## hexagonal lanthanum sesquioxide, pair made of a missing O atom and La-site Hf, charge 0, spin 1/2, on the O site with 4 La at a mean 2.39 Å, about Cs symmetry, nucleus: La with 7 O at 2.36 to 2.69 Å, 3.9 Å from the atom with the most spin, mean of 2 alike
HSE06 results
remark: hardly checked against measurements for such a metal; this charge is never the stable one; the orbital term is left out, and may be large; the isotropic part lacks core polarization
isotropic HFCC for lanthanum-139: 7.70 MHz
anisotropic ¹³⁹La hyperfine coupling constant b (A∥ = a + 2b): 0.40 MHz